Simulation summary

With optB88-vdW//rev-vdW-DF2, we obtain for SiH<sub>4</sub>* + F* → SiH<sub>3</sub>* + HF* on Si-terminated C54-TiSi<sub>2</sub>(111) at a precoverage of 15.4 F/nm² (1.36 nm² cell) (remark: the same calculation in rev-vdW-DF2 missed its lab check on clean surfaces' barriers; the surface itself rearranges; the layer rearranges into a lower form than its reference; the layer has a lower arrangement that the search missed; may include a further rebuilding of the surface; the products may have a lower form, or attract; a lower path may have been missed) a reverse activation energy relative to the separately adsorbed products of 0.00 eV.
Calculations on an O atom (bonded to 4 In; 3.79 Å from the defect) at interstitial H (charge -1; as a hydroxyl; nearest metals Ga at 2.4 Å, In at 2.6 Å, In at 2.7 Å, In at 2.7 Å and In at 3.2 Å) in amorphous In-Ga-Zn oxide (In:Ga:Zn = 10:1:1) with LAK on r2SCAN geometries (remark: such values missed their lab check; a learned potential made the glass; metals trap two of the electrons, and in HSE06 such forms are almost never as stable as charge +1; includes a lasting rearrangement of the glass) yield a ¹⁷O quadrupole coupling constant (C_Q) of 1.25 MHz.
With LAK on r2SCAN geometries, we obtain for an O atom (bonded to 2 Ga and 1 Zn at 1.84 to 1.98 Å) in amorphous Ga-Zn-O with Ga:Zn = 1:2 (defect-free, quenched sample 7) (remark: such values missed their lab check; a learned potential made the glass) a ¹⁷O quadrupole coupling constant (C_Q) of 4.25 MHz.
With rev-vdW-DF2, we obtain for the reaction N2O* → N2* + O* on Ir(111) precovered with 1.9 (Cp) per nm² (1.61 nm² cell) (remark: this method missed its lab check on clean surfaces' barriers; the layer has a lower arrangement that the search missed; counts from the reactant's rearranged layer; the top may be too high, as its layer is in a higher form than the reactant's) a reverse activation energy relative to the separately adsorbed products of 2.15 eV and a transition-state energy referenced to the vapour-phase reactant of -0.72 eV.
With HSE06-D3(BJ) on r2SCAN+rVV10 geometries, we obtain for one O atom on free-standing monolayer H-phase MoS<sub>2</sub> with the closest cross-face pair of S vacancies (where it lands) a calculated band gap at Γ for a periodic sheet of 79 atoms of 1.77 eV.
With r2SCAN, we obtain for an O atom (bonded to 3 In and 1 Ga; 3.27 Å from the defect) at an O vacancy (charge 0; the missing O was bonded to 3 In and 1 Zn; nearest metals In at 1.9 Å, In at 2.2 Å, Zn at 2.5 Å, In at 2.6 Å and Ga at 3.2 Å) in amorphous In-Ga-Zn-O (In:Ga:Zn = 4:1:1) (remark: not checked against measurements; a learned potential made the glass; with the core hole its sign may differ) an initial-state O 1s binding energy relative to the average for oxygen in the defect-free film of -0.27 eV and an O 1s binding energy shift without final-state effects, relative to the same atom in the absence of the defect of 0.07 eV.
Calculations on the band of the O-H stretch of hydrogen-bonded OH bonded to Si (the higher in wavenumber of 2 such; one mode per cell) at the reacting site after the step Si-O-H* + HfCl4 → Si-O-HfCl3* + HCl (earlier: SiCl4 binds at O-H and loses Cl as HCl, then H2O replaces the grafted group's Cl with OH, releasing HCl (three times)) on α-cristobalite SiO2(101) with 4.9 single silanols per nm² (1.6 nm² cell) with r2SCAN+rVV10 (remark: not checked against measurements; the product may have lower forms) yield an integrated IR absorption intensity per cell, polarised along the surface normal of 130 km/mol.
With r2SCAN, we obtain for an extra Pt atom in amorphous TiB2 (relaxed from the largest voids, mean over sites) (remark: a learned potential made the glass) a Pt Bader charge in the transition state for the lowest-barrier migration hop of -0.89 e, a Bader volume of Pt at the transition state of the easiest hop of 19.4 Å^3, a local magnetic moment of Pt at the transition state of the lowest-barrier jump of 0 μ_B and a nearest-neighbour distance of Pt at the saddle point of the lowest-barrier hop of 2.09 angstrom.
Calculations on a struck B lattice atom in BN (hexagonal BN structure, bonded to 3 N, 192-atom cell at 0 K, at r2SCAN+rVV10's lattice, kicked along [-0.46 -0.54 1 -0.4], 46° from pointing at a bonded neighbour, on a line that passes 1.0 Å from the N atom 1.0 Å ahead, one trajectory after a recoil of 24.8 eV) with RPBE on r2SCAN geometries (remark: not checked against measurements) yield a maximum potential energy along the trajectory relative to the perfect crystal of 19.90 eV.
With r2SCAN, we obtain for a Si dangling bond (backed by two Si and one Ge, a centre of the Pb family) near the interface of SiO<sub>2</sub> on Si<sub>0.75</sub>Ge<sub>0.25</sub>(001) strained to the silicon lattice (0.9 Å into the Si0.75Ge0.25 from interface 1, total charge 0, reaction: Si-H + H2S → Si-SH + H2) (remark: one path at one site in one model; the reactants have a lower arrangement; the products have a lower arrangement; not checked against measurements) a reaction energy of 0.10 eV.
Calculations on hexagonal Ge<sub>3</sub>N<sub>4</sub> in P6<sub>3</sub>/m (β-Si3N4-type structure, in shear on (0001) along [-12-10], other stresses relaxed) with r2SCAN yield a linear-elastic shear modulus of 72 GPa.
With r2SCAN, we obtain for the Zn_Cu-H_i pair in cubic Cu in Fm-3m (108-site supercell, 3.99 Å apart, sharing 1 host neighbour, H beside 6 Cu) (remark: not checked against measurements) an E<sub>b</sub> (positive if bound) of -0.001 eV.
Calculations on Br on Sb's site in AlSb in F-43m with DD-RSH-CAM (remark: a further charge may be stable) yield a highest stable charge state of 2 e and a lowest stable charge state of 0.00 e.
With TASK on r2SCAN+rVV10 geometries, we obtain for 2H-stacked MoSe<sub>2</sub> (P63/mmc) in which nitrogen substitutes for 1% of the selenium atoms (impurity density 3.2×10²⁰ cm⁻³) (bulk layered crystal, periodic array of neutral dopants, at the undoped r2SCAN+rVV10 lattice, no spin-orbit coupling) (remark: not checked against measurements; its carriers are neither clearly free nor bound; the valence band edge is ill-defined) a calculated minority-spin in-gap impurity band centroid above the valence band edge of 0.16 eV, a calculated offset from the valence band maximum to the lower edge of the minority-spin in-gap dopant band of 0.13 eV, a calculated in-gap IB maximum, E<sub>max</sub> − E<sub>v</sub> (minority spin) of 0.21 eV, an occupancy of the minority-spin in-gap impurity band of 7 %, a fraction of the minority-spin in-gap impurity band localized on N of 11 % and a degree of localisation of the minority-spin in-gap impurity band on the atoms neighbouring N of 15 %.
With RPBE, we obtain for hexagonal MoP in P-6m2 (WC-type structure, in tension along [0001], other stresses relaxed) (remark: past the first instability in r2SCAN) a tensile Cauchy stress σ at a strain of 32.5% of 45.6 GPa, a tensile Cauchy stress σ at a strain of 35% of 46.7 GPa, a tensile Cauchy stress σ at a strain of 37.5% of 46.9 GPa, a tensile Cauchy stress σ at a strain of 40% of 46.2 GPa and a tensile Cauchy stress σ at a strain of 42.5% of 43.5 GPa.
Calculations on Cl<sub>2</sub> adsorbate on a substrate-free WS<sub>2</sub> monolayer (coverage 0.72 per nm², intact) with r2SCAN+rVV10 (remark: not checked against measurements) yield an electronic adsorption energy ΔE<sub>ads</sub>, exothermic negative of -0.25 eV.